Calculated properties

Compound, Space group, Theory, low-frequency dielectric constant, measured
cubic B2O3, No. 220, DFT (r2SCAN), 6.9, B2O3 (amorphous): static permittivity = 3.2 (trace sodium oxide impurity)
tetragonal MgP2O6, No. 96, r²SCAN+rVV10, 4.6, -
monoclinic Na2CN2, No. 12, r²SCAN+rVV10, 5.9, -
ReO3-type CaHfF6, -, DFT (r2SCAN), 5.2, -